Computed values

## YScCu2O2Se2 (P4mm), La substituting for Y, 1 in 4
PBEsol results
energy of substitution: 0.2 eV

## BiSbAs$_{2}$ (R3m), Ge at the Sb position, substituted fraction x = 1/7
r²SCAN+D3(BJ) results
energy of substitution: 0.1 eV

## Ti3Cu4Al (Pmm2), Zn substituting for Al, 1 in 4
r²SCAN+SOC results
remark: doubtful: it includes the strain energy of another functional's geometry
energy of substitution: 0.8 eV

## ruthenium dinitride (Pnnm), Cu at the Ru position, substituted fraction x = 1/8
PBEsol results
energy of substitution: 1.0 eV

## MgFeRhPt (F$\bar{4}$3m), Zn at the Rh position, substituted fraction x = 1/8
PBEsol results
energy of substitution: 0.7 eV

## KTl$_{4}$Br$_{5}$ (Immm), Cl at the Br position (site 1 of 3), substituted fraction x = 1/15
LDA results
energy of substitution: -0.2 eV

## Zr$_{3}$Zn$_{3}$N (Fd$\bar{3}$m), Sb at the Zn position (12-fold site), substituted fraction x = 1/12
PBEsol results
energy of substitution: 0.0 eV

## Ca2RhAl3 (R-3m), Ta substituting for Ca, 1 in 8
PBEsol results
energy of substitution: 1.2 eV

## calcium silicon nitride (I$\bar{4}$2d), Ge at the Si position, substituted fraction x = 1/16
MACE-MPA-0 (machine-learned potential) results
energy of substitution: 2.3 eV

## HfIrPtNi (Pmmm), Fe at the Pt position, substituted fraction x = 1/8
PBEsol results
energy of substitution: 1.4 eV

## RbKCuAs (P2$_{1}$/m), Ba at the Rb position, substituted fraction x = 1/8
PET-OMAD-S (machine-learned potential) results
energy of substitution: -0.4 eV

## Cr3Si-type trimolybdenum silicide, Cr at the Si position, substituted fraction x = 1/8
HSE06 results
energy of substitution: 2.4 eV

## wolframite InTaO4 (P2/c), Si substituting for O (next to 1 In and 2 Ta), 1 in 16
r2SCAN results
energy of substitution: 8.0 eV

## In$_{7}$NP$_{6}$ (Cm), S at the P position (site 3 of 3), substituted fraction x = 1/12
r²SCAN+rVV10 results
energy of substitution: -0.6 eV

## Sc$_{3}$GaCN (P$\bar{3}$m1), Cd at the Ga position, substituted fraction x = 1/6
r²SCAN+D3(BJ) results
energy of substitution: 0.6 eV

## Sc$_{2}$MoGa$_{5}$ (I4mm), Y at the Sc position, substituted fraction x = 1/8
PBEsol results
energy of substitution: 0.3 eV